Computed values

PET-OMat-S (machine-learned potential) gives Cu$_{4}$MgNb [F$\bar{4}$3m, no. 216] an energy of formation of 0.07 eV per atom. DFT (PBEsol) predicts that Ga$_{2}$LaPd$_{2}$Sc [P$\bar{3}$m1, no. 164] has a bulk modulus of 95 GPa. r2SCANh predicts that As$_{3}$Ga$_{4}$InP$_{2}$ [R3m, no. 160] has a theoretical smallest direct gap of 1.581 eV. PET-OMat-S (machine-learned potential) predicts that AuTa [P4/mmm, no. 123] has a highest zone-centre vibration of the computed cell of 151.8 cm⁻¹.